Calculated properties

At the r2SCAN50 level, triclinic As4B2GaIn (P1, triclinic) shows a theoretical smallest direct gap of 2.982 eV.

At the PET-OMat-S (machine-learned potential) level, tetragonal GeSiTi2V2 (I4mm, tetragonal) shows an energy of formation of -0.6 eV/atom.

At the HISS+SOC level, rhombohedral Al4IrNi2Rh (R-3m, rhombohedral) shows a theoretical band gap of 0.0 eV.

According to PET-MAD-S 1.6+D3(BJ) (machine-learned potential), rhombohedral ordered Zr0.25Ti0.75S2 (R-3m, rhombohedral) has a volume of 20 Å³/atom.

At the GGA-PBEsol level, tetragonal Fe4NbPt2Ta (P4/mmm, tetragonal) (spins ferromagnetic) shows a volume of 13 Å³/atom.

At the r²SCAN level, tetragonal FeO4Sb (I41md, tetragonal) (+2.4% biaxial strain in the (001) plane, other dimensions held) shows a largest spin moment on one atom of 4.033 μB, an energy relative to the unstrained cell of 15.97 meV/atom and a mean in-plane stress, positive in tension of 9.005 GPa.

At the GGA-PBEsol level, WCo5 (Cmmm) (-1.2% biaxial strain in the (001) plane) shows a density of states within about 0.2 eV of the Fermi level of 1.271 states/eV per atom, a spin polarisation near the Fermi level of -24.01 %, a largest spin moment on one atom of 0.882 μB, an energy relative to the unstrained cell of 3.442 meV/atom and a mean in-plane stress, positive in tension of -4.327 GPa.

According to LAK, La3FeO6 (Cmc21) (remark: doubtful: it includes the strain energy of another functional's geometry) has an energy of formation of -3.4 eV/atom.

At the r2SCAN+D3(BJ) level, monoclinic Hf2Nb2S7Te (Pm, monoclinic) shows a density of 5.667 g/cm³, a mean distance to the nearest neighbour of 2.517 Å, a lattice constant a of 6.012 Å, a lattice constant b of 3.463 Å, a lattice constant c of 12.59 Å and a β of the conventional cell of 90.71 °.

At the PET-OMat-S (machine-learned potential) level, tetragonal Co2CrNPd (P4/mmm, tetragonal) shows a volume of 11 Å³/atom.

According to GGA-PBEsol, rhombohedral CdH6Rh (R-3, rhombohedral) has a volume of 8 Å³/atom.

At the GGA-PBEsol level, Pb3O4 (P42/mbc) (+2% biaxial strain in the (100) plane, other dimensions held) shows a theoretical smallest direct gap of 1.180 eV.